Computed values

r2SCAN+rVV10 gives aluminum antimonide (temperature: 300) a κL along c at 300 K (r2SCAN-BTE) of 56.14 W/(m·K). When it is measured, the thermal conductivity is 0.56 W/(cm K), or 56 W/(m K) (zincblende, 300 K). DFT-r2SCAN predicts that B₂C₁₄Ca (space group Pm, #6) has a net magnetization of 0.00 μ_B/atom. DFT-PBEsol predicts that Al₁₄Mg₅P₂₄Si₅ (space group P1, #1) has a ρ_calc of 2.32 g/cc and a decomposition energy ΔEd (compound minus competing phases) of 10 meV atom⁻¹. DFT-r2SCAN predicts that barium magnesium phosphide (Ba₂MgP₂) (space group Pnma, #62) has a formation energy from the elements of -1.12 eV atom⁻¹. r2SCAN+U predicts that iron aluminum oxide (FeAl₃O₆) (space group R3, #146) has a rigidity modulus of 139 GPa and a tensile modulus of 351 GPa. r2SCAN+U, an upper bound predicts that molybdenum(VI) oxide (space group Pc, #7) has a potential well depth ΔE of the polar state of -4.6 meV atom⁻¹ and a ferroelectric switching barrier of 8.2 meV atom⁻¹. r2SCAN+U gives iron oxide (Fe₅O₆) (space group P2₁/c, #14) a net magnetization of 0.00 μ_B/atom. r2SCAN, Reuss's bound at 300 K gives Mg₂N₈P₃V (space group R3, #146) a bulk modulus (Reuss bound) at 300 K calculated with r²SCAN of 169.5 GPa. DFT-r2SCAN gives hafnium titanium oxide (Hf₇TiO₁₆) (space group P1, #1) a volume of 11.0 A^3/atom. r2SCAN with the gap of G₀W₀@r2SCAN, with independent particles gives In3GaN4 (space group Pmn21) (gap: G0W0, wavelength: 193, period: 100, width: 30, height: 150) a 193 nm refractive index (RI) of the film of 2.26 and an extinction coefficient κ of the film at a wavelength of 193 nm of 1.22. DFT-r2SCAN gives B₂Cs₃O₆Sc (space group P2₁, #4) a calculated bandgap of 4.03 eV. Boltzmann equation in PET-MAD, on a structure that the potential relaxed and DFT didn't gives digallium triselenide (space group P6₁, #169) (temperature: 300) a coherence fraction κC/κL at 300 K (MLIP, BTE) of 3.89 %, a 4-phonon scattering normalised by total scattering for heat-transporting modes at 300 K (phonon Boltzmann equation, MLFF) of 11.3 %, a κ-weighted median phonon MFP (MLIP, BTE, 300 K) of 76.9 nm, a 300 K lattice thermal conductivity (LTC) along a from the Peierls–Boltzmann equation using a machine-learned potential of 3.44 W/(m·K), a MLIP-based phonon thermal conductivity in the b direction at 300 K from Boltzmann transport theory of 3.44 W/(m·K) and a lattice thermal conductivity κL in the c direction at 300 K from the phonon BTE with a machine learning interatomic potential of 3.86 W/(m·K). Measurements on Ga2Se3 (defect zinc blende, F-43m) find a thermal conductivity of 0.51 W/(m K) (lattice part). Measurements on Ga2Se3 (phase not stated) find a thermal conductivity of 0.005 W/(cm K) (298 K, lattice part). DFT-r2SCAN gives CaCuLiS₄Si (space group I4̄, #82) a ρ_calc of 2.88 g/cc and a cohesive energy of 4.25 eV atom⁻¹. DFT-r2SCAN gives Ta₆MnFe₁₇Ga₈ intermetallic (space group I4mm, #107) (remark: the magnetic order is undecided) a maximum magnetic moment on an individual atom of 3.03 μB, a magnetisation μ0M of 0.00 T, an absolute DOS spin polarization at EF of 3 % and an energy advantage of parallel spin alignment over the best alternative arrangement of -111 meV per magnetic atom. DFT-r2SCAN gives Y2Zn17 (space group R-3m) a r2SCAN resistivity of a square wire of width 8 nm at 300 K of 37.4 uOhm cm. DFT-r2SCAN gives lead hafnium titanium oxide (Pb₄Hf₃TiO₁₂) (space group Pc, #7) a volume of 13.9 A^3/atom. DFT-r2SCAN predicts that AlNO₄Ti₂ (space group Cmcm, #63) has a volume of 10.9 A^3/atom. DFT-r2SCAN predicts that Mg6Cd2SeS7 (space group P3m1) has a net magnetization of 0.00 μ_B/atom. r2SCAN, from the Fermi surface gives lithium silver antimonide (LiAg₂Sb) (space group P6₃/mmc, #194) an average plasma frequency ωp of 2.42 eV. DFT-r2SCAN predicts that mercury zinc selenide (HgZnSe₂) (space group I4̄2d, #122) has a bulk modulus B0 of 57 GPa. Boltzmann equation in PET-MAD, on a structure that the potential relaxed and DFT didn't predicts that AlAsBeTe (space group P3m1, #156) (temperature: 300, grain: 20) has a coherence fraction κC/κL at 300 K (MLIP, BTE) of 0.02 %, a 4-phonon scattering normalised by total scattering for heat-transporting modes at 300 K (phonon Boltzmann equation, MLFF) of 10.5 %, a κ-weighted median phonon MFP (MLIP, BTE, 300 K) of 172.6 nm, a 300 K lattice thermal conductivity (LTC) along a from the Peierls–Boltzmann equation using a machine-learned potential of 53.44 W/(m·K), a MLIP-based phonon thermal conductivity in the b direction at 300 K from Boltzmann transport theory of 53.44 W/(m·K) and a lattice thermal conductivity κL in the c direction at 300 K from the phonon BTE with a machine learning interatomic potential of 36.14 W/(m·K). DFT-HSE06 predicts that Ag2BeGeTe4 (space group I-42m) has a calculated smallest direct gap of 0.26 eV, a ρ_calc of 5.82 g/cc and a decomposition energy ΔEd (compound minus competing phases) of 50 meV atom⁻¹. DFT-r2SCAN gives Mg2NiZnGeSi (space group Pmm2) (spin-orbit: if heavy) a line resistivity at 8 nm linewidth and 300 K (square cross-section, r2SCAN with any spin-orbit coupling correction) of 21.0 uOhm cm. Meep, on r2SCAN+rVV10 predicts that Hg₃Se₂Te (space group Cc, #9) has a WGP extinction ratio at 365 nm of 15.2 dB and a WGP transmittance at 365 nm of 69 %.